Calculations on C20H24Cl2N8Ru (space group I4) with r2SCAN+rVV10 yield a 4d orbital population per Ru atom (occupied states) of 6.7, an occupied Ru 4d band center relative to the valence band maximum of -1.42 eV, a 2p orbital population per C atom (occupied states) of 2.6, an occupied C 2p band center relative to the valence band maximum of -6.23 eV, a 2p orbital population per N atom (occupied states) of 3.3 and an occupied N 2p band center relative to the valence band maximum of -5.30 eV.
Calculations on Ga8PdLa2 (space group P4/mmm) with r²SCAN yield an absorption cross section per unit volume of a small sphere in water from 400 to 700 nm of 14 μm²/μm³ and an absorption cross section per unit volume of a small sphere in water from 700 to 1350 nm of 3.6 μm²/μm³.